Simulation summary

At the optB88-vdW//rev-vdW-DF2 level, the decomposition of surface-bound CHCHC(CC)CHCHCC to surface-bound CCHC(CC)CHCHCC and hydrogen adatom on Ru(0001) (remark: not checked against measurements) shows a reaction energy (each species adsorbed separately) of -0.29 eV.
At the r2SCAN-D4//ωB97X-D3(BJ) level, the RuO2⁺ + H + 2e⁻ channel in electron ionization of gaseous RuO2H (remark: not checked against measurements) shows a thermochemical threshold energy at 0 K of 12.61 eV.
At the LC-ωPBE-D3(BJ)/SMD//B3LYP-D4 with no outer waters level, the aqueous conversion of [MoO2(C3H2O4)(OH)(H2O)]⁻ (distorted octahedral, singlet, ligand bound by 2 carboxyl O) to [MoO2(C3H2O4)(OH)]⁻ (trigonal bipyramidal, singlet, ligand bound by 2 carboxyl O) (balanced by liquid water; ligand, in any protonation state: malonate) (remark: not checked against measurements) shows a standard Gibbs energy change at 25 °C of -0.5 kJ/mol.
According to DFT-r2SCAN, a Na dopant on a Cu site (NaCu) in copper dialuminide (I4/mcm) (remark: not checked against measurements) has a solution energy (against bulk Na and bulk Cu) of 3.17 eV.
According to r2SCAN+rVV10, a WS2/MoS2/WS2 trilayer with AbA BaB AbA stacking (registry given bottom first, anions in caps, strained to a shared lattice constant a) (remark: not checked against measurements) has a spacing between the facing atomic planes of layers 1 and 2 (from the bottom) of 3.126 Å and a spacing between the facing atomic planes of layers 2 and 3 (from the bottom) of 3.126 Å.
At the optB88-vdW//r2SCAN+rVV10 level, the reaction phenol → C6H5O* + H* (by C-H scission) on bare W(110) (1.13 nm² cell) (remark: not checked against measurements) shows a reaction energy (from the separated reactants to the adsorbed products) of -2.43 eV.
At the RPBE + defect scattering theory level, H in an interstitial position (H(i)) in titanium disilicide (Cmcm) (remark: not checked against measurements) shows a residual resistivity in the dilute limit (averaged over directions) of 3.59 μΩ cm per at.%.
At the rev-vdW-DF2 level, the reaction MoOCl4* + SiCl3* → MoOCl3* + SiCl4* on Si-terminated hexagonal MoSi2(10-11) (remark: further bonds break past the saddle) shows a Mo-Cl distance in the transition state (breaking bond) of 3.32 Å, a Cl-Si distance in the transition state (forming bond) of 2.40 Å, a magnitude of the transition state's imaginary frequency (rigid slab) of 108 cm-1, a net Bader charge on the adsorbate in the transition state of -2.83 e and a zero-point correction to the forward barrier of -0.03 eV.
According to RPBE, Sn substituting for Al at the Σ5 (310)[001] symmetric tilt grain boundary in CsCl-type NiAl (one solute atom per 0.78 nm²) (remark: not checked against measurements) has a segregation energy from a substitutional site in bulk NiAl (negative if bound) (most stable site) of -0.80 eV.
At the CCSD(T)//ωB97X-D3(BJ) level, the gas-phase dissociation PH2(OSiMe3) → PH(OSiMe3) + H (remark: not checked against measurements) shows a bond dissociation energy at 0 K of 3.25 eV.
At the r2SCAN+rVV10 level, an in-plane Se divacancy in free-standing monolayer GaSe (remark: such values missed their lab check) shows a transition level above valence band (0/-1) of 1.41 eV, a transition level below conduction band (0/-1) of 1.18 eV, a transition level relative to the vacuum level (0/-1) of -4.67 eV, a transition level above valence band (-1/-2) of 2.35 eV, a transition level below conduction band (-1/-2) of 0.24 eV and a transition level relative to the vacuum level (-1/-2) of -3.73 eV.
At the r2SCAN+rVV10 level, a 180° ferroelectric domain wall lying in the (11-20) plane of wurtzite Al0.500Sc0.250Ga0.250N (armchair inversion domain boundary, single random configuration of 240 sites) shows a mean bond length of Al (inside a domain) of 1.906 Å, a mean bond length of Sc (inside a domain) of 2.065 Å, a mean bond length of Ga (inside a domain) of 1.960 Å, a mean bond length of Al (at the wall) of 1.901 Å, a mean bond length of Sc (at the wall) of 2.068 Å and a mean bond length of Ga (at the wall) of 1.952 Å.
According to scalar-relativistic CCSD(T), a pair of neutral He and Lu atoms in vacuum (lowest-energy electronic solution found, head-on encounter, energy as ECM) (remark: not checked against measurements) has a distance of closest approach (at 3000 eV) of 0.181 Å.
At the LAK on r2SCAN geometries level, an O atom (bonded to 3 In; 3.50 Å from the defect) at an O vacancy (charge 0; the missing O was bonded to 2 In and 1 Ga; nearest metals In at 1.6 Å, In at 1.8 Å, Ga at 2.8 Å, In at 3.2 Å and In at 3.9 Å) in amorphous mixed oxide of indium, gallium and zinc in the atomic proportions 4:1:1 (remark: such values missed their lab check; a learned potential made the glass; includes a lasting rearrangement of the glass) shows a quadrupole coupling C_Q of ¹⁷O of 5.22 MHz.
According to DD-r2SCAN, a Ge vacancy (VGe) in zinc-blende SiGe (ordered alloy, total magnetic moment 2 μB for q = -2 and 1 μB for q = -3) (remark: the same atoms are lower as another defect; the spin is unsure; it has rearranged away from the named sites) has a mass-weighted displacement ΔQ between the charge states (-2/-3) of 11.81 amu^½ Å and a largest displacement of an atom between the charge states (-2/-3) of 1.86 Å.
According to LAK ΔSCF on r2SCAN geometries, an O atom (of a hydroxyl; neighbours Zn at 1.95 Å (which has 3 O), Zn at 1.98 Å (4 O), Zn at 2.26 Å (5 O); H at 0.975 Å; 0.98 Å from the defect) at an O vacancy holding two H (charge +2; as one H on metal and a hydroxyl; the missing O was bonded to 2 Ga and 1 Zn; nearest metals Ga at 1.7 Å, Ga at 2.1 Å, Zn at 2.2 Å, Zn at 3.3 Å and Zn at 3.5 Å) in amorphous ternary oxide containing gallium and zinc in a mole ratio of 1 to 1 (remark: a learned potential made the glass; without the cell's charged background, about 0.2 eV higher per unit of positive charge) has a core-level O 1s binding-energy shift (relative to its element's mean in the defect-free film) of 1.36 eV.